With r2SCAN+U, we obtain for Al2WO6 (P42/mnm) a ρ_calc of 6.40 g/cm^3 and a signed distance to the hull of all other phases (positive above) of 4 meV/atom.

With AMSET without the carriers' screening of phonons (r2SCAN's bands fitted to HSE06's, with spin-orbit coupling), we obtain for CdZnSb3As (P21/c) a Fröhlich scattering fraction for electrons in the impurity-free crystal at 600 K of 93 %, a ratio of the maximum n-type power factor along the best axis to the worst-axis power factor at the same carrier concentration (AMSET, 600 K) of 26.9, an AMSET-calculated best-axis power factor (PF) at 600 K, maximized over electron concentration of 62.9 μW/(cm K²), an AMSET n-type conductivity at 600 K for n = 10¹⁹ cm⁻³ of 271 S/cm and an electron drift mobility μ computed using AMSET at a carrier density of 10¹⁹ cm⁻³ and 600 K of 169 cm²/(V s).

With GGA-PBEsol, we obtain for NaY2Hf4C2N5 (R-3m) a shear modulus μ of 111 GPa and an E of 271 GPa.

With r2SCANh, we obtain for HfTaO3N (P21) a static relative permittivity of 19.8.

Calculations on Co4Sn6Te3S3 (R-3) with r2SCAN meta-GGA yield a shear modulus μ of 54 GPa and an E of 132 GPa.

With HSE06 hybrid DFT, we obtain for Li6VSe4Br3 (R3) a calculated minimum direct band gap of 2.65 eV.

Calculations on BaCaN4 (C2/m) with r2SCAN meta-GGA yield a volume of 15.6 Å³/atom.

Calculations on 2H-LiTaS2 (P63/mmc) with r2SCAN meta-GGA yield a ρ_calc of 6.67 g/cm^3, a signed distance to the hull of all other phases (positive above) of -48 meV/atom and a cohesive energy of 5.31 eV/atom.